Computed values

| crystal | space group | case | theory | defect formation energy [eV] |
|---|---|---|---|---|
| Pb3CdSn2Se6 | P1, No. 1 | neutral Cd-on-Pb antisite (CdPb) (site 3 of 3), relative to the pure elements, supercell of 24 atoms | HSE | 0.08 |
| Cr2Pd9Sb | P4/mmm, No. 123 | neutral C interstitial defect (C_{i}), relative to the pure elements, supercell of 24 atoms | r²SCAN | 1.53 |
| AgBiOSe | P4/nmm, No. 129 | neutral Bi vacancy (VBi), relative to the pure elements, supercell of 32 atoms | r²SCAN | 3.05 |
| Ti3WRu4 | R-3m | neutral Ru-on-Ti antisite (site 2 of 2), 32-atom cell, from the pure elements | PET-MAD-S 1.6 (machine-learned potential) | 2.15 |